Compound  System  Theory  Remark  ΔE vs. polar Pca21 film [meV per formula unit]
non-polar orthorhombic (Pbcn) Hf0.5Zr0.5O2 with Sn on 6.25% of the cation sites  clamped to the polar phase's (001) plane at -2% biaxial strain, in its own lowest orientation, one quasi-random Hf15Zr15Sn2O64 cell  GGA-PBEsol  not checked against measurements  27.6